compound	symmetry	case	functional	work function φ [eV]
B19 MoRh	Pmma	(001) surface, 14.3 Å film	DFT-r2SCAN	4.76